DFT results

formula  space group  case  expt.  functional  remark  result
MnP-type WP  Pnma, no. 62  under biaxial strain of +0.75% in the (001) plane  -  AM05  -  N(E) within ~0.2 eV of E_F 0.414 states/eV per atom
HfTaSn2S8  -  2D sheet, strained -1.5% along both in-plane axes  -  PBEsol  -  N(E) within ~0.2 eV of E_F 0.130 states/eV per atom; E_strain 5.047 meV per atom; mean normal membrane stress (tension positive) -1.421 N/m
orthorhombic ZrPtSi2  Pmn2_1, no. 31  -  -  PBE  -  N(E) within ~0.2 eV of E_F 0.278 states/eV per atom
ScP  P63/mmc  -  -  PBEsol  -  N(E) within ~0.2 eV of E_F 0.154 states/eV per atom
hexagonal LaGa2  P6/mmm, no. 191  -  -  PBE  -  N(E) within ~0.2 eV of E_F 0.528 states/eV per atom; average Fermi velocity 4.793 10⁵ m/s
tetragonal PdCoSi4  P4/mmm, no. 123  -  -  r2SCAN  -  N(E) within ~0.2 eV of E_F 0.208 states/eV per atom
D03-ordered Fe3Al  -  12 GPa  -  PBEsol  doubtful  N(E) within ~0.2 eV of E_F 0.851 states/eV per atom; spin polarization ratio near the Fermi energy -20.83 %
monoclinic Ni4GeSi3  Pm, no. 6  under uniaxial strain of +0.5% in the [100] direction  -  LDA  -  N(E) within ~0.2 eV of E_F 0.265 states/eV per atom; E_strain 0.131 meV per atom; uniaxial stress (tension positive) 0.960 GPa
hexagonal Cu2TeSe  P-6m2, no. 187  under biaxial strain of -1% in the (0001) plane  -  PBE  -  N(E) within ~0.2 eV of E_F 0.572 states/eV per atom; E_strain 1.157 meV per atom; average in-plane normal stress (+ tensile, − compressive) -0.913 GPa
Ta2WPtSi4  Pm  +0.75% uniaxial strain along [010]  -  PBEsol  -  N(E) within ~0.2 eV of E_F 0.589 states/eV per atom
MnB2  P6/mmm  on the lattice of TiB2  unstrained MnB2 (P6/mmm): ordered moment = 2.6 μB (for Mn, 77 K)  r2SCAN  -  N(E) within ~0.2 eV of E_F 0.394 states/eV per atom; average Fermi velocity 3.425 10⁵ m/s; spin polarization ratio near the Fermi energy 62.98 %; maximum site-projected spin moment 3.249 Bohr magnetons
tetragonal SmPtGa3  I-4m2, no. 119  -  -  WC  -  N(E) within ~0.2 eV of E_F 2.603 states/eV per atom; spin polarization ratio near the Fermi energy 82.13 %; maximum site-projected spin moment 5.589 Bohr magnetons